Q: What does r²SCAN give for TiIr (Cmmm)?
A: The states at Fermi level with spin-orbit coupling is 0.65 per eV per atom and the cohesive energy with spin-orbit coupling is 6.47 eV/atom.

Q: What does r²SCAN give for Sc6PdSb2 (P-62m)?
A: The states at Fermi level with spin-orbit coupling is 0.72 per eV per atom.

Task: estimate the r²SCAN result for Ba3Au2Ge2 (Immm).
Answer: states at Fermi level with spin-orbit coupling 0.54 per eV per atom

Task: estimate the r2SCAN+rVV10 result for LaPd2Sb2Sr (P-3m1).
Answer: states at Fermi level with spin-orbit coupling 0.26 per eV per atom

Task: estimate the r²SCAN result for Au4CuGa (Cmmm).
Answer: states at Fermi level with spin-orbit coupling 0.29 per eV per atom

Task: estimate the r2SCAN+rVV10 result for In6IrSb2 (P-62m).
Answer: states at Fermi level with spin-orbit coupling 0.35 per eV per atom

Q: What does r²SCAN give for AcAu2Si2Y (P-3m1)?
A: The states at Fermi level with spin-orbit coupling is 0.32 per eV per atom.

Q: What does r2SCAN+rVV10 give for Cl7IPu3 (P3m1)?
A: The states at Fermi level with spin-orbit coupling is 0.71 per eV per atom.

Q: What does r²SCAN give for Ho6Ni2Sn (Immm)?
A: The states at Fermi level with spin-orbit coupling is 0.82 per eV per atom.

Q: What does r²SCAN give for Ru5SbSc6 (Immm)?
A: The states at Fermi level with spin-orbit coupling is 0.33 per eV per atom.

Task: estimate the r²SCAN result for Pt4SiSn (R-3m).
Answer: states at Fermi level with spin-orbit coupling 0.19 per eV per atom

Task: estimate the r²SCAN result for BiO6Sr3 (P2_1/c).
Answer: states at Fermi level with spin-orbit coupling 0.39 per eV per atom